Computed values

| Crystal | Symmetry | Theory | V/N [A^3/atom] |
|---|---|---|---|
| ordered Zr0.25Ti0.75Se2 | #115 | GFN1-xTB (tight binding) | 23.0 |
| WNb2Ge6 | #21 | PET-MAD-S 1.6 (machine-learned potential) | 15.7 |